First-principles data

HSE06 gives Pb2ZrO2Se2 in I4/mmm (+3% uniaxial strain along [110]) an electron band mass of 0.28 m_0. MS-B86bl gives monoclinic HfZr$_{5}$N$_{5}$ in C2/m, #12 (remark: doubtful: it includes the strain energy of another functional's geometry) a formation energy per atom of -1.6 eV per atom. WC predicts that tetragonal BaRuPF in P4/nmm, #129 has a mean density of states in a window of roughly ±0.2 eV centred on E$_{F}$ of 0.300 states/eV per atom. r2SCAN gives Cd7Al in Fm-3m a ρ$_{calc}$ of 7.963 g/cm^3, a mean nearest-neighbour (NN) spacing of 3.107 Å, a cell length a of 8.789 Å and a mean Cd-site bond distance (CN = 12) of 3.107 Å.